Computed values

β-carborundum, substitutional Mn on the Si site, spin magnetic moments of 2 and 3 μB in charge states +1 and 0, respectively / DD-r²SCAN + one-dimensional multiphonon theory with HSE06 coupling (remark: other routes probably dominate; such values missed their lab check badly, and real capture can be far faster) / direct multiphonon hole capture cross-section at 300 K, charge state 0: 8.6e-20 cm²
gallium mononitride, F at an interstitial site neighboring a Ga vacancy, spin magnetic moments of 2 and 1 μB in charge states 0 and -1, respectively / r²SCAN + one-dimensional multiphonon theory with HSE06 coupling (remark: the same atoms are lower as another defect; the spin is unsure; from an extrapolated curve; other routes probably dominate; such values missed their lab check badly, and real capture can be far faster) / direct multiphonon hole capture cross-section at 300 K, charge state -1: 8.2e-18 cm²
hafnium zirconate [Pc, #7], O self-interstitial, spin magnetic moments of 1 and 0 μB in charge states -1 and -2, respectively / r²SCAN + one-dimensional multiphonon theory with HSE06 coupling (remark: one charge is never the lowest (negative U); such values missed their lab check badly, and real capture can be far faster) / electron trapping cross-section at 300 K, direct multiphonon mechanism, trap charge -1 before capture: 1.2e-22 cm²
wurtzite AlN [P63mc], interstitial N, net spin 1 μB at charge +2 and 2 μB at charge +1 / HISS + one-dimensional multiphonon theory with HSE06 coupling (remark: other routes probably dominate; depends on where the coupling is taken; such values missed their lab check badly, and real capture can be far faster) / direct multiphonon hole capture cross-section at 300 K, charge state +1: 2.8e-20 cm²